{"formula": "MgZnO2", "sg": "P3m1", "case": "+2% uniaxial strain along [0001], other dimensions held", "xc": "DFT (PBE)", "conduction-band effective mass [m0]": 0.26}